Simulation summary

Task: estimate the hybrid DFT (HSE06) result for Ga5SbAs4 (I-4m2, No. 119).
Answer: computed smallest direct gap 0.919 eV and hole mass (harmonic mean over directions) 0.122 m_e

Q: What does evGW0@PBEsol give for perovskite KZnF3 (Pm-3m, No. 221) (+1.5% biaxial strain in the (001) plane)?
A: The computed smallest direct gap is 9.710 eV.